DFT results

At the PBE level, orthorhombic Ti$_{2}$Ni$_{5}$Pt [Cmcm] shows a computed bandgap energy of 0.00 eV. According to r2SCAN, trigonal NbPb$_{8}$Se [P$\bar{3}$m1] has a crystallographic density D$_{x}$ of 10.41 g/cc, a ΔE vs. competing phases of 56 meV/atom, a cohesive energy E$_{c}$ of 3.28 eV per atom and a density of states at the Fermi energy of 0.43 per eV per atom. According to r2SCAN, orthorhombic Ce$_{2}$AlSi$_{3}$ [Imm2] has a mean atomic volume of 21.4 Å³ per atom. At the r2SCAN level, rhombohedral rubidium germanium iodide shows a crystallographic density D$_{x}$ of 4.05 g/cc and a cohesive energy E$_{c}$ of 2.55 eV per atom.